the C-for-Si substitution in the near-interface region of the SiO2/4H-SiC(11-20) stack (6.8 Å into the 4H-SiC from interface 1) was studied in HSE06 (remark: one site in one model; shallow levels aren't counted), where its stable charge state across the 4H-SiC band gap equals 0.00 e.